Calculations on calcite-type strontium carbonate (-3% uniaxial strain parallel to [1-100]) with SevenNet-l3i5+D3(BJ) (machine-learned potential) yield an E_strained − E_unstrained of 2.351 meV per atom and an axial stress under uniaxial loading (tensile positive) of -1.665 GPa.

Calculations on tetragonal Cd2HgS3 in I-4m2 (biaxially strained by +1% in the (001) plane) with Stillinger-Weber (force field) yield an E_strained − E_unstrained of 1.619 meV per atom and an average in-plane normal stress (+ tensile, − compressive) of 1.027 GPa.

Calculations on Li2TaNbO6 in R3 (+1.5% biaxial strain in the (0001) plane) with MACE-MPA-0 (machine-learned potential) yield an E_strained − E_unstrained of 3.162 meV per atom and an average in-plane normal stress (+ tensile, − compressive) of 3.002 GPa.

With MACE-MPA-0 (machine-learned potential), we obtain for monoclinic TiWNi4 in C2/m (biaxially strained by -1% in the (010) plane) an E_strained − E_unstrained of 1.962 meV per atom and an average in-plane normal stress (+ tensile, − compressive) of -2.506 GPa.

With MEAM (force field), we obtain for orthorhombic Mn3CoNi4 in Cmmm (biaxially strained by +1.6% in the (001) plane) (remark: doubtful: it relaxed to a cell whose proportions differ from the given one's by over 8%) an E_strained − E_unstrained of 5.317 meV per atom and an average in-plane normal stress (+ tensile, − compressive) of 4.551 GPa.

Calculations on LaSiGeTaO8 in I-4m2 (-0.75% biaxial strain in the (100) plane) with PET-OMAD-S (machine-learned potential) yield an E_strained − E_unstrained of 1.878 meV per atom and an average in-plane normal stress (+ tensile, − compressive) of -3.373 GPa.

Calculations on orthorhombic PZT 50/50 (Pb2ZrTiO6) in Pmm2 (+1.6% biaxial strain in (001), no Poisson relaxation) with PBEsol yield an E_strained − E_unstrained of 5.991 meV per atom and an average in-plane normal stress (+ tensile, − compressive) of 4.692 GPa.

Calculations on monoclinic GeSiO4 in C2 (-1.2% uniaxial strain parallel to [100]) with SevenNet-l3i5 (machine-learned potential) yield an E_strained − E_unstrained of 0.469 meV per atom and an axial stress under uniaxial loading (tensile positive) of -0.736 GPa.

Calculations on WMo3S7Te in P3m1 (+2% biaxial strain in the (0001) plane) with PBE+D3(BJ) yield an E_strained − E_unstrained of 11.15 meV per atom and an average in-plane normal stress (+ tensile, − compressive) of 5.000 GPa.

Calculations on orthorhombic Cs5Cl3Br2 in Cmmm (-1% uniaxial strain parallel to [010]) with vdW-DF-cx yield an E_strained − E_unstrained of 0.347 meV per atom and an axial stress under uniaxial loading (tensile positive) of -0.312 GPa.

With PET-OMAD-S (machine-learned potential), we obtain for hexagonal YNi4B in P6/mmm (+1.5% uniaxial strain parallel to [11-20]) an E_strained − E_unstrained of 1.734 meV per atom and an axial stress under uniaxial loading (tensile positive) of 3.042 GPa.

Calculations on TiPdSi2 in Pmc21 (+1% biaxial strain in the (010) plane) with PET-MAD-S 1.6 (machine-learned potential) yield an E_strained − E_unstrained of 1.183 meV per atom and an average in-plane normal stress (+ tensile, − compressive) of 1.321 GPa.

Calculations on hexagonal Na6SbBi in P-6m2 (+2% uniaxial strain parallel to [0001]) with PBEsol yield an E_strained − E_unstrained of 1.213 meV per atom and an axial stress under uniaxial loading (tensile positive) of 0.802 GPa.

With PBEsol, we obtain for ScCu2AlO4 in C2/m (+0.5% biaxial strain in the (001) plane) an E_strained − E_unstrained of 0.473 meV per atom and an average in-plane normal stress (+ tensile, − compressive) of 1.592 GPa.

Calculations on InGaAs2 in P3m1 (-1.5% biaxial strain in the (0001) plane) with PBE yield an E_strained − E_unstrained of 4.716 meV per atom and an average in-plane normal stress (+ tensile, − compressive) of -1.883 GPa.

Calculations on YSc5N6 in Pmmm (-3% biaxial strain in the (001) plane) with PBEsol yield an E_strained − E_unstrained of 32.74 meV per atom and an average in-plane normal stress (+ tensile, − compressive) of -15.33 GPa.

Calculations on CdHg3Se2Te2 in Pm (-2.4% biaxial strain in the (001) plane) with PBEsol yield an E_strained − E_unstrained of 9.120 meV per atom and an average in-plane normal stress (+ tensile, − compressive) of -1.893 GPa.

Calculations on trigonal Ca3Zn6As3BiP2 in P31m (-1.6% uniaxial strain parallel to [11-20]) with PET-OMAD-S+D3(BJ) (machine-learned potential) yield an E_strained − E_unstrained of 1.682 meV per atom and an axial stress under uniaxial loading (tensile positive) of -1.703 GPa.

With Tersoff (force field), we obtain for 4H-germanium (biaxially strained by +1% in the (0001) plane) an E_strained − E_unstrained of 2.553 meV per atom and an average in-plane normal stress (+ tensile, − compressive) of 1.776 GPa.

With MACE-MPA-0 (machine-learned potential), we obtain for rhombohedral W6Mo in R-3 (biaxially strained by +3% in the (0001) plane) an E_strained − E_unstrained of 43.57 meV per atom and an average in-plane normal stress (+ tensile, − compressive) of 13.84 GPa.

With LDA, we obtain for rhombohedral MgZn4O5 in R3m (biaxially strained by -1.5% in the (0001) plane) an E_strained − E_unstrained of 4.207 meV per atom and an average in-plane normal stress (+ tensile, − compressive) of -3.874 GPa.

With MACE-MPA-0+D3(BJ) (machine-learned potential), we obtain for FeOCl-type zirconium nitride bromide (+1.6% biaxial strain in (001), no Poisson relaxation) an E_strained − E_unstrained of 6.201 meV per atom and an average in-plane normal stress (+ tensile, − compressive) of 2.843 GPa.

Calculations on hexagonal CoAg2Cu in P-6m2 (biaxially strained by +0.5% in the (0001) plane) with PET-OMat-S (machine-learned potential) yield an E_strained − E_unstrained of 0.475 meV per atom and an average in-plane normal stress (+ tensile, − compressive) of 1.015 GPa.

Calculations on rhombohedral SnCdTe2 in R3m (shear strain of +4.5% between the [1-100] and [11-20] directions) with optB88-vdW yield an E_strained − E_unstrained of 2.656 meV per atom and a shear stress component of 0.502 GPa.

With PET-OMAD-S+D3(BJ) (machine-learned potential), we obtain for tetragonal Ba4ZrTiSn2O12 in I4/mmm (biaxially strained by +2% in the (100) plane) an E_strained − E_unstrained of 10.65 meV per atom and an average in-plane normal stress (+ tensile, − compressive) of 6.103 GPa.

With GFN1-xTB (tight binding), we obtain for trigonal Bi3Te2Se in P3m1 (biaxially strained by -1% in the (0001) plane) an E_strained − E_unstrained of 1.052 meV per atom and an average in-plane normal stress (+ tensile, − compressive) of -0.555 GPa.

With PET-MAD-S 1.6 (machine-learned potential), we obtain for Rb2AgSbCl6 in Fm-3m (+2.4% biaxial strain in the (111) plane, other dimensions held) an E_strained − E_unstrained of 6.169 meV per atom and an average in-plane normal stress (+ tensile, − compressive) of 1.293 GPa.

Calculations on α-gallium phosphate in P3121 (biaxially strained by +1.5% in the (0001) plane) with SevenNet-0+D3(BJ) (machine-learned potential) yield an E_strained − E_unstrained of 1.211 meV per atom and an average in-plane normal stress (+ tensile, − compressive) of 0.966 GPa.

Calculations on orthorhombic Sc3InAlN5 in Imm2 (+1.5% biaxial strain in (001), no Poisson relaxation) with PBE yield an E_strained − E_unstrained of 7.150 meV per atom and an average in-plane normal stress (+ tensile, − compressive) of 6.822 GPa.

Calculations on Ga4AlN5 in I-4m2 (+1.5% biaxial strain in the (100) plane, other dimensions held) with GFN1-xTB (tight binding) yield an E_strained − E_unstrained of 4.092 meV per atom and an average in-plane normal stress (+ tensile, − compressive) of 3.273 GPa.

With PBE+D3(BJ), we obtain for trigonal InGa3Se3S in P3m1 (-2.4% biaxial strain in (0001), no Poisson relaxation) an E_strained − E_unstrained of 10.94 meV per atom and an average in-plane normal stress (+ tensile, − compressive) of -2.971 GPa.

With PET-MAD-S 1.6 (machine-learned potential), we obtain for YScGaN3 in P3m1 (+2% uniaxial strain along [11-20]) an E_strained − E_unstrained of 2.485 meV per atom and an axial stress under uniaxial loading (tensile positive) of 3.088 GPa.